Computed values

compound & symmetry & case & theory & result \\
\hline
ordered Rb1.5K0.5AgP & Pm & Hg dopant on an Ag site, 1-in-8 replacement & HSE & substitution energy E_sub 0.87 eV \\
Sr2Pb & Pnma & - & r²SCAN & calculated E_gap 0.26 eV \\
ordered Sn0.125Ge0.875 & C2/m & Bi dopant on a Sn site, 1-in-4 replacement & GGA-PBEsol & density of states within about 0.4 eV of the Fermi energy 0.160 states/eV per atom \\
LaO2 & C2/m & (010) surface, 8.2 Å film & r²SCAN & surface energy per unit area 1.04 J/m² \\